First-principles data

Q: What does DFT-r2SCAN give for NaSb5O8 (P-1)?
A: The gap slope with pressure is -5.0 meV/GPa, the calculated gap slope with log volume is 0.10 eV, the calculated least direct gap slope with log volume is 0.11 eV and the hydrostatic bulk modulus is 19.4 GPa.

Task: estimate the DFT-r2SCAN result for Cu₆GaSn (No. 187).
Answer: field gradient Vzz (Ga) -1.03 ×10²¹ V/m², field gradient's asymmetry (Ga) 0.00, quadrupole coupling size (Ga) 4.26 MHz and highest NQR line (Ga) 2.13 MHz

Task: estimate the DFT-HSE06 result for Ag₂CrS₂F (No. 164).
Answer: calculated least direct gap 1.58 eV

Q: What does DFT-r2SCAN give for Zr3Ru2In (P4/mmm)?
A: The nearest neighbours (Zr–Ru) is 2.80 Å and the nearest neighbours (Zr–In) is 3.17 Å.

Task: estimate the DFT-r2SCAN result for Ni₄Pd₄Cu₅ (No. 87).
Answer: nearest neighbours (Ni–Ni) 2.42 Å, nearest neighbours (Ni–Cu) 2.56 Å and nearest neighbours (Pd–Cu) 2.56 Å

Q: What does r2SCAN+rVV10 give for Na₄PuSb₃Te₈ (No. 166)?
A: The largest spin moment within a sphere is 4.96 μB.

Task: estimate the DFT-r2SCAN result for Sc₁₁Ru₄ (No. 225).
Answer: colour CIELAB (L*) 77, colour CIELAB (a*) -1, colour CIELAB (b*) -1 and colour CIELAB (C*) 1

Task: estimate the r2SCAN+rVV10 result for Nb₂NiSeS₄ (No. 63).
Answer: mean Bader basin volume (Ni) 11.7 Å³, mean Bader basin volume (Nb) 12.0 Å³, mean Bader basin volume (Se) 25.8 Å³ and mean Bader basin volume (S) 24.8 Å³